Simulation summary

Crystal & Case & Functional & Remark & ΔE$_B$(Au 4f) relative to Au_Si (q = -1) [eV] & Final-state relaxation contribution to the Au 4f BE shift (reference: Au on the Si sublattice at charge -1) [eV] \\
\hline
diamond cubic silicon & Te$_{\mathrm{Si}}$–Au$_{\mathrm{Si}}$ complex, charge -1, atom: Au with 3 Si at 2.34 Å and 1 Te at 2.71 Å, part of the defect & r²SCAN ΔSCF & such values missed their lab check, which had only other elements; the reference defect: the ground state's spin is unsure; one k-point can split like atoms by about 0.3 eV; the frozen core may make Au's shifts too large; less sure, as charge may have moved towards the hole & -0.80 & 0.12 \\